Compound & Symmetry & Functional & Calculated bandgap energy [eV] \\
\hline
intermetallic KAu & P$\bar{6}$m2 & r²SCAN & 1.76 \\